Calculated properties

compound  symmetry  system  method  remark  result
cubic Al2Y  Fd-3m  yttrium vacancy (V_Y)  RPBE + defect scattering theory  not checked against measurements  specific residual resistivity (dilute limit) 37.4 μΩ cm per at.%
gas-phase ion-pair dissociation e⁻ + FeCl2(CO)4 → FeCl(CO)4⁺ + Cl⁻ + e⁻  -  -  PBE0-D3(BJ)//ωB97X-D3(BJ)  not checked against measurements; a ground state's spin is unsure  0 K thermochemical limit for the reaction 7.11 eV
gas-phase dissociative electron attachment e⁻ + disilazane → SiH3NH⁻ + SiH3  -  -  CCSD(T)//ωB97X-D3(BJ)  not checked against measurements  0 K thermochemical limit for the reaction 2.60 eV
HN(CH3)2* → CH3NHCH2* + H* on W(110)  -  -  harmonic transition-state theory on rev-vdW-DF2  this method missed its lab check on barriers  decadic logarithm of the forward rate coefficient in s⁻¹ at 200 °C 7.5; decadic logarithm of the forward rate coefficient in s⁻¹ at 300 °C 8.3; decadic logarithm of the forward rate coefficient in s⁻¹ at 400 °C 8.9; lg(k_rev/s⁻¹) at 300 °C, site-normalised, unit coverages 1.1; log10 of the reactive sticking probability at 300 °C 0.0
monoclinic Ga2O3  -  manganese incorporated on the gallium sublattice (Mn_Ga), q = 0, S = 2, 6-coordinate Ga site, mean Ga–O distance 2.00 Å, near-C1 symmetry  PBEsol on HSE06 geometries  -  net unpaired spin on all gallium atoms combined 0.06 electrons; net unpaired spin on all manganese atoms combined 3.62 electrons; net unpaired spin on all oxygen atoms combined 0.33 electrons
reaction Ir(hfac)(CO)2* → Ir(hfac)(CO)* + CO* on Ir(111)  -  hfac: hexafluoroacetylacetonate  harmonic transition-state theory on RPBE//rev-vdW-DF2  -  decadic logarithm of the forward rate coefficient in s⁻¹ at 200 °C 10.7; decadic logarithm of the forward rate coefficient in s⁻¹ at 300 °C 11.1; decadic logarithm of the forward rate coefficient in s⁻¹ at 400 °C 11.4; lg(k_rev/s⁻¹) at 300 °C, site-normalised, unit coverages 7.1; log10 of the reactive sticking probability at 300 °C -7.9
h-BN  -  cobalt incorporated on the boron sublattice (Co_B)  DD-RSH-CAM  less sure for a partly filled d or f shell; this method missed its lab check  (+/0) defect level above the top of the valence band 1.20 eV; (+/0) defect level below the bottom of the conduction band 5.53 eV; (0/-) defect level above the top of the valence band 3.21 eV; (0/-) defect level below the bottom of the conduction band 3.52 eV
otherwise H-passivated (110) surface of Si  -  band of the bend of SiH bonded to three Si (4 modes per cell) at the reacting site before the step SiH3* → SiH* + H2(g) (at two bonded surface atoms (Si-SiH3 and Si-H)), A_cell = 1.3 nm²  rev-vdW-DF2  not checked against measurements  out-of-plane IR intensity per cell 2.0 km/mol
aqueous [Sn(NH2OH)(H2O)5]²⁺  -  distorted pentagonal pyramidal, singlet, ligand bound by 1 O on N, protonated at amine N; ligand, in any protonation state: hydroxylamine  ωB97M-V/SMD//B3LYP-D4 with no outer waters  -  Sn IAO atomic charge 1.16 e; net charge on the NH2OH ligand from IAO population analysis 0.25 e; average IAO charge per water ligand 0.12 e; IAO charge on the most positive H 0.430 e
gaseous SnH3(OSiMe3)⁺  -  doublet, cation of: trihydrido(trimethylsiloxo)tin  ωB97X-D3(BJ)  -  Hirshfeld charge on Sn 0.61 e; stockholder (Hirshfeld) charge on each H atom attached solely to the central Sn -0.05 e; Hirshfeld charge on the trimethylsiloxo ligand 0.54 e; spin population (Hirshfeld) of the tin atom 0.00; integrated spin density per monoatomic H ligand of the central Sn (Hirshfeld partitioning) 0; Hirshfeld spin population on the trimethylsiloxo ligand 0.99
SiCl2N(CH3)2* dissociation to SiClN(CH3)2* + Cl* on the NiSi(111) surface exposing both Ni and Si  -  -  harmonic transition-state theory on optB88-vdW//rev-vdW-DF2  the same calculation in rev-vdW-DF2 missed its lab check on barriers; the surface itself rearranges  lg(k_rev/s⁻¹) at 300 °C, site-normalised, unit coverages 0.8
amorphous form of InGaZnO4  -  O atom (bonded to 2 In and 1 Ga; 3.89 Å from the defect) at interstitial H (charge -1; as a hydroxyl; nearest metals Ga at 2.4 Å, Zn at 2.6 Å, In at 2.8 Å, Ga at 3.1 Å and Zn at 3.3 Å)  r²SCAN  not checked against measurements; a learned potential made the glass; metals trap two of the electrons, and in HSE06 such forms are almost never as stable as charge +1; includes a lasting rearrangement of the glass; without the cell's charged background, about 0.2 eV higher per unit of positive charge; with the core hole its sign may differ  O 1s XPS binding energy shift (initial-state approximation) referenced to the mean of all O sites in the defect-free film -0.53 eV; initial-state O 1s core-level binding energy shift relative to the same atom in the defect-free structure 0.10 eV
low quartz (SiO2)  -  phosphorus-fluorine pair (P_Si–F_i), charge +1, C1 symmetry, local vibrational mode: the only one, mainly a stretch of O-P  PBEsol at r2SCAN's lattice  its lab check passed, but had no case like this; may lie within the host's longitudinal optical band  mode frequency (harmonic) 1220 cm-1
a Si dangling bond (backed by three N) with added H near the interface of SiO2 on Si3N4 (model 2)  -  5.4 Å into the amorphous Si3N4 from interface 1  HSE  one site in one model  spin-only total magnetic moment of the supercell, charge state 0 0.00 μ_B
cubic CdTe  F-43m  Fe replacing Cd at the coherent twin interface with (111) twin plane, rotation twin, q = +1  HSE06 on r2SCAN geometries  not checked against measurements  dopant segregation energy at the site closest to the fault plane, taken from the side of the polar fault with the lower dopant energy, negative values meaning segregation is favored 0.005 eV
SiN(CH3)2/Ti5Si3(0001) with mixed Si/Ti termination  -  -  RPBE//rev-vdW-DF2  the same calculation in rev-vdW-DF2 missed its lab check; the program warned about an electronic state  reaction energy of formation from gaseous CH4, NH3, SiH4 and H2 1.52 eV